* beta-gallium(III) oxide (#12), Sb atom occupying a Ga lattice site (SbGa), on the Ga site with 6 O neighbours at a mean 2.00 Å, net spin 1 μB at charge +1 and 0 μB at charge 0: DD-r2SCAN (remark: one charge is never the lowest (negative U); such values missed their lab check) vertical optical emission energy, conduction band to defect, charge +1 before capture 0.25 eV, vertical photoionisation energy for electron release from charge state 0 2.79 eV
* monoclinic zirconium dioxide, Ta–Y complex (TaZr–YZr), charge -1, spin 1/2, about C1 symmetry, nucleus: Ta with 7 O at 2.01 to 2.24 Å, part of the defect and with the most spin: DD-PBE0 on HSE06 geometries Voronoi spin population of the atom 0.632 electrons
* Si dangling bond (backed by three O) with added S near the interface of SiO2 on Si0.75Ge0.25(110) strained to Si, 4.3 Å into the amorphous SiO2 from interface 2: DFT-r2SCAN (remark: one site in one model; the site was built around H, so may be tight; a lower structure may be missing; not checked against measurements) binding energy Eb referenced to an isolated S atom, positive for a bound state, with the defect charge unchanged at 0 3.66 eV, E_bind(S) (relative to the isolated atom, εF at the VBM of Si₀.₇₅Ge₀.₂₅, positive if exothermic) 3.36 eV, binding energy relative to an isolated S atom with the Fermi level at midgap of Si₀.₇₅Ge₀.₂₅ (positive = bound) 3.86 eV, Eb vs. free S atom (EF = Ec of Si₀.₇₅Ge₀.₂₅, > 0 if bound) 4.15 eV
* a free-standing (011) film of 8 cation layers cut from antipolar orthorhombic (Pbca) Hf0.5Zr0.5O2, indexed on a 10.0 × 5.2 × 5.1 Å cell, Hf and Zr in alternate planes, with 3 H2O taken up on each face per 73 Å² cell: r2SCAN+rVV10 (remark: not checked against measurements; sensitive to the arrangement of H) mean Bader charge of the cations in cation layer 7 from the higher-vacuum-level face 2.67 e, mean Bader charge of the cations in cation layer 8 from the higher-vacuum-level face 2.65 e